DFT results

With Boltzmann equation in r2SCAN, we obtain for RbScS2 (space group No. 166) (temperature: 300) an average κL at 300 K (BTE, r2SCAN) of 4.62 W/(m·K), a lattice thermal conductivity along the least conductive direction at 300 K (r2SCAN) of 3.69 W/(m·K), a lattice thermal conductivity anisotropy κ_max/κ_min at 300 K (r2SCAN) of 1.4, a r2SCAN average phonon linewidth-to-frequency ratio at 300 K of 2.0 % and a ratio of coherence conductivity κc to total lattice thermal conductivity κL at 300 K (BTE with the r2SCAN functional) of 2 %.

With Boltzmann equation in r2SCAN+D4, we obtain for NbS2F2 (space group No. 2) (temperature: 300) an average κL at 300 K (BTE, r2SCAN) of 13.36 W/(m·K), a lowest principal lattice thermal conductivity at 300 K from the phonon Boltzmann equation with r2SCAN force constants of 1.92 W/(m·K) and a ratio of coherence conductivity κc to total lattice thermal conductivity κL at 300 K (BTE with the r2SCAN functional) of 1 %.

With Boltzmann equation in r2SCAN, we obtain for BaGa2Se4 (space group Cccm) (temperature: 300) an average κL at 300 K (BTE, r2SCAN) of 2.33 W/(m·K), a lattice thermal conductivity along the least conductive direction at 300 K (r2SCAN) of 1.37 W/(m·K), a lattice thermal conductivity anisotropy κ_max/κ_min at 300 K (r2SCAN) of 2.9, a r2SCAN average phonon linewidth-to-frequency ratio at 300 K of 1.6 % and a ratio of coherence conductivity κc to total lattice thermal conductivity κL at 300 K (BTE with the r2SCAN functional) of 4 %.

With Boltzmann equation in r2SCAN, we obtain for K2TaSbO6 (space group No. 225) (temperature: 300, grain: 20) an average κL at 300 K (BTE, r2SCAN) of 18.24 W/(m·K), a lowest principal lattice thermal conductivity at 300 K from the phonon Boltzmann equation with r2SCAN force constants of 18.24 W/(m·K), a ratio of κL in the most conductive direction to that in the least conductive at 300 K (Boltzmann transport, r²SCAN) of 1.00, an average phonon linewidth-to-frequency ratio at 300 K from the Boltzmann transport equation with r2SCAN of 1.0 %, a ratio of coherence conductivity κc to total lattice thermal conductivity κL at 300 K (BTE with the r2SCAN functional) of 3 % and a phonon thermal conductivity for 20 nm grains at 300 K calculated with r2SCAN of 7.4 W/(m·K).

With Boltzmann equation in r2SCAN+rVV10, we obtain for SrBr2 (space group No. 62) (temperature: 300) an average κL at 300 K (BTE, r2SCAN) of 0.71 W/(m·K).